compound	space group	case	functional	remark	result
InGaZnO4	P2/m, monoclinic	Hf_In–Al_Ga, Ga and Zn ordered in rows, charge +1, on the In site with 6 O at 2.17 to 2.23 Å, atom: Hf with 7 O at 2.07 to 2.34 Å, part of the defect	r²SCAN	-	net Bader charge on Hf in the ground state 2.66 e
C2 on W(110)	-	-	RPBE//rev-vdW-DF2	the same calculation in rev-vdW-DF2 missed its lab check	formation energy ΔEf with respect to gaseous CH4 and H2 1.85 eV
sinoite (Si2N2O)	-	Ni_Si, lowest formation energy configuration for each q	r²SCAN	not checked against measurements	trace of the relaxation volume tensor for q = -1, EF at the VBM 9.5 Å³; relaxation volume at charge -1, Fermi level at the bottom of the conduction band -1.2 Å³
Si	Fd-3m	Bi on Si's site at the 30° Shockley partial, Burgers vector 1/6⟨112⟩, line along ⟨110⟩, glide plane (111), core structure: glide set, with its core atoms paired along the line, one defect per 15.4 Å of line	r²SCAN	not checked against measurements	charge transition level ε(+1/0) at the dislocation core, relative to the bulk VBM 0.60 eV
the reaction ZnF* → Zn* + F* on Rh(111)	-	-	optB88-vdW//rev-vdW-DF2	the same calculation in rev-vdW-DF2 missed its lab check	activation energy from the adsorbed reactant 0.67 eV
reaction Ti(N(CH3)2)3(Cp)* → Ti(cyclo[CCHCHCHCH])(N(CH3)2)3* + H* on N/Ti-terminated TiN(100)	-	-	harmonic transition-state theory on r²SCAN+rVV10//rev-vdW-DF2	the same calculation in rev-vdW-DF2 missed its lab check on barriers	log10 kf(200 °C) in s⁻¹ 6.2; log10 kf(300 °C) in s⁻¹ 7.0; log10 kf(400 °C) in s⁻¹ 7.7; log10 kb (s⁻¹ per site, unit coverages) at 300 °C -2.2; log10 of the reactive sticking probability at 300 °C -2.8
a-HfO2 on a-In3GaZn2O8	-	O atom (bonded to 3 Hf at 2.04 to 2.16 Å; 6.0 Å into the amorphous HfO2 from the interface) in a stack	HSE06 ΔSCF	atoms' shifts narrowly missed their lab check; one small model of the interface; includes this model's interface dipole	ΔBE(O 1s) vs. the amorphous In3GaZn2O8 interior mean -0.53 eV
gaseous ZrCl(OEt)	-	name: chloro(ethoxo)zirconium	ωB97M-V//ωB97X-D3(BJ)	a ground state's spin is unsure	energy change of the anion on relaxation from the neutral geometry -0.15 eV
reaction TaCp(CO)4* → Ta(CO)4* + (Cp)* on Si-terminated TaSi2(10-12)	-	-	harmonic transition-state theory on optB88-vdW//rev-vdW-DF2	the same calculation in rev-vdW-DF2 missed its lab check on barriers; the surface itself rearranges; DFT didn't follow the whole path	log10 kf(200 °C) in s⁻¹ 3.0; log10 kf(300 °C) in s⁻¹ 4.9; log10 kf(400 °C) in s⁻¹ 6.2; log10 kb (s⁻¹ per site, unit coverages) at 300 °C -0.7; log10 of the reactive sticking probability at 300 °C -4.6
substitutional Zr_Hf defect at the (010) 180° domain wall of Pca2_1 Hf0.5Zr0.5O2	-	tetragonal distortion in antiphase across a Pbca-like boundary, polar layers not offset, cation planes alternating along the c axis, net charge 0, defect at nonpolar parent coordinates (0, 0, 0), 53 Å² of boundary per defect	r²SCAN+rVV10	not checked against measurements	binding energy of the defect to the domain wall, positive for attraction 0.001 eV; absolute energy difference between the two domains 0.001 eV
WZ AlN(0001) between W-terminated WN(0001) plates with no voltage across them	-	idealized single-domain stack with sharp interfaces, film of 8 cation planes, its in-plane lattice imposed on WN (NiAs prototype)	spin-polarized r²SCAN+rVV10 on geometries relaxed without spin	the same calculation in HSE06 missed its lab check	φBn at the interface where P points from the electrode into the film 2.33 eV; n-type Schottky barrier with polarisation pointing towards the interface 3.08 eV; Φp (P pointing away from the interface) 2.61 eV; p-type SBH (polarization into the interface) 1.87 eV
unsupported 8-cation-layer (011) slab cleaved from ferroelectric o-HfO2 (Pca21)	-	polar c axis, coverage of 4 H2O per 37 Å² on each face	r²SCAN+rVV10	not checked against measurements	cation layer 1 effective coordination number (layers numbered from the +P face) 6.5; cation layer 2 effective coordination number (layers numbered from the +P face) 6.8; cation layer 3 effective coordination number (layers numbered from the +P face) 6.5; cation layer 4 effective coordination number (layers numbered from the +P face) 6.5; cation layer 5 effective coordination number (layers numbered from the +P face) 6.5; cation layer 6 effective coordination number (layers numbered from the +P face) 6.6
amorphous Si3N4 surface with 4.3 NH2 and 4.3 NH groups per nm²	-	surface Si atom (bonded to 4 N, and to N of the adsorbate; 1.7 Å below the adsorbate-free surface's top heavy atom) beside intact adsorbed HNMe2, areal coverage of 0.86 per square nanometer	PBEsol ΔSCF on r²SCAN+rVV10 geometries	its lab check passed, but had no case like this; one small patch, and a learned potential made the glass; the surface is metastable, as it has a lower form	Si 2p3/2 XPS peak position on a binding-energy scale zeroed at the adsorbate-free surface's vacuum level and calibrated with one measured line 105.28 eV; EB(Si 2p3/2) − EB(substrate Si 2p3/2) 0.17 eV
Al(CH3) adsorbed on Co(0001)	-	-	r²SCAN+rVV10//rev-vdW-DF2	the same calculation in rev-vdW-DF2 missed its lab check	ΔEf (vs. Al(s), CH4(g), H2(g)) -0.59 eV
HfZrO4	Cmmm, orthorhombic	Si_Zr	r²SCAN with HSE06 band edges + a polaron self-interaction correction	the host's gap may be too narrow; the carriers probably lie mostly on the host's atoms	transition level ε(1+/0) measured from the VBM 0.99 eV; transition level ε(1+/0) measured down from the CBM 4.30 eV
oxygen vacancy near the Al2O3/GaN(0001) interface	-	3.8 Å into amorphous Al2O3 from interface 2 (N face, (000-1), of GaN), site bonded to 4 Al	HSE	one site in one model; not converged with the cell's size; a lower structure may be missing; this method missed its lab check	effective Hubbard correlation energy U of the defect at charge +1 -0.43 eV